Computed values

| Formula | System | Theory | Remark | Result |
|---|---|---|---|---|
| initially bare NiAl(110), after adsorbing 13.0 Br per nm² | 0.92 nm² cell | r2SCAN+rVV10 | a rebuilt layer, which a real surface needn't reach; from a provisional projection | avg. ICOHP (Al–Ni back bonds, intact), before modification, surface Al binding 1 added Br -1.42 eV; average Al-Ni back-bond ICOHP after surface modification (unbroken bonds, surface Al with 1 added Br) -1.53 eV |
| the gas-phase dissociative electron attachment e⁻ + GeMeBr3 → GeMeBr2⁻ + Br | - | PBE0-D3(BJ)//ωB97X-D3(BJ) | not checked against measurements | thermodynamic threshold energy at 0 K 0.45 eV |